Simulation summary

When MgAuAs (P6₃mc) is calculated with PET-OMAD-S (machine-learned potential), the volume per atom is 19 Å³ per atom.

We ran r²SCAN+rVV10 on sodium tetraiodoindate (I4̄) and found that its CBM effective mass is 0.69 mₑ.

We ran DFT-r2SCAN on Cs₂ThBr₃Cl₂I (Fmm2) and found that its ΔHf is -2.2 eV per atom.

We ran DFT-r2SCAN on CaLa₂Ir (R3̄m) and found that its volume per atom is 38 Å³ per atom.